Calculated properties

rhombohedral CPbSiTe (space group R3m, rhombohedral)
functional: rVV10
remark: without LO-TO splitting
top zone-centre optical mode: 886 1/cm

Ta2WMoS8 (space group Cm), +2.4% biaxial strain in the (001) plane
functional: optB88-vdW
N(E) within ~0.4 eV of EF: 0.407 states/eV per atom

rutile cobaltous fluoride, -4.5% (001) biaxial strain
functional: HSEsol
remark: doubtful: the step to a band edge, which was taken from another method's bands, may not hold here
calculated min. direct gap: 4.712 eV

LaB6 (space group Pm-3m)
functional: MACE-MPA-0 (machine-learned potential)
compression modulus: 202 GPa
experiment: bulk modulus 164 GPa (CaB6 type)